Simulation summary

compound  space group  theory  result
tetragonal YBiPuO2 (yttrium bismuth plutonium oxide)  I4mm  r2SCAN meta-GGA  Y 4d PDOS at EF (states/eV/Y atom) 0.097; Bi 6s PDOS at EF (states/eV/Bi atom) 0.017; Bi 6p PDOS at EF (states/eV/Bi atom) 0.54; Pu 6d PDOS at EF (states/eV/Pu atom) 0.12; Pu 5f PDOS at EF (states/eV/Pu atom) 1.72; O 2p PDOS at EF (states/eV/O atom) 0.041
MAX-phase Sc2GaC  -  r2SCAN meta-GGA  Sc 3d PDOS at EF (states/eV/Sc atom) 0.47; Ga 4s PDOS at EF (states/eV/Ga atom) 0.045; Ga 4p PDOS at EF (states/eV/Ga atom) 1.07; C 2p PDOS at EF (states/eV/C atom) 0.079
tetragonal MoPdAu intermetallic  I4mm  r2SCAN meta-GGA  Mo 4d PDOS at EF (states/eV/Mo atom) 1.14; Pd 4d PDOS at EF (states/eV/Pd atom) 0.36; Au 5d PDOS at EF (states/eV/Au atom) 0.19
monoclinic BaIn3Sn2 intermetallic  C2/m  r2SCAN meta-GGA  Ba 5d PDOS at EF (states/eV/Ba atom) 0.31; In 5s PDOS at EF (states/eV/In atom) 0.099; In 5p PDOS at EF (states/eV/In atom) 0.22; Sn 5s PDOS at EF (states/eV/Sn atom) 0.060; Sn 5p PDOS at EF (states/eV/Sn atom) 0.26
tetragonal Sc4NbZn5 intermetallic  P4/mmm  r2SCAN meta-GGA  Sc 3d PDOS at EF (states/eV/Sc atom) 1.07; Nb 4d PDOS at EF (states/eV/Nb atom) 1.02; Zn 3d PDOS at EF (states/eV/Zn atom) 0.018
WC-type CrC  P-6m2  r2SCAN meta-GGA  Cr 3d PDOS at EF (states/eV/Cr atom) 0.48; C 2p PDOS at EF (states/eV/C atom) 0.10
monoclinic Fr3Rb2(O2)4  C2/m  r²SCAN+rVV10  O 2p PDOS at EF (states/eV/O atom) 0.94
Nb5Cr4Al  P4/mmm  r2SCAN meta-GGA  Nb 4d PDOS at EF (states/eV/Nb atom) 0.44; Cr 3d PDOS at EF (states/eV/Cr atom) 0.70; Al 3p PDOS at EF (states/eV/Al atom) 0.13